1. amorphous multicomponent oxide with In, Ga and Zn cations in a mole ratio of 1:1:2, In atom (bonded to 6 O; 3.54 Å from the defect) at interstitial H (charge -1; as H on metal; nearest metals Zn at 1.6 Å, Ga at 1.7 Å, Ga at 3.5 Å, In at 3.5 Å and In at 3.6 Å): DFT (r2SCAN) (remark: not checked against measurements; a learned potential made the glass; usually not the lowest form at this charge; without the cell's charged background, about 0.2 eV higher per unit of positive charge; with the core hole its sign may differ) initial-state In 1s binding-energy shift (relative to its element's mean in the defect-free film) -0.09 eV, initial-state In 1s binding-energy shift (relative to the same atom without the defect) -0.56 eV
2. gaseous NbCl5(NMe3), name: pentachloro(trimethylamine)niobium: binary-encounter-Bethe (BEB) theory on Hartree-Fock orbitals with an ωB97M-V threshold (remark: not checked against measurements) electron-impact ionization rate coefficient (Maxwellian electrons, kT = 2 eV) 3.7e-16 m³/s, electron-impact ionization rate coefficient (Maxwellian electrons, kT = 3 eV) 3.9e-15 m³/s, electron-impact ionization rate coefficient (Maxwellian electrons, kT = 5 eV) 3.1e-14 m³/s, electron-impact ionization rate coefficient (Maxwellian electrons, kT = 10 eV) 1.8e-13 m³/s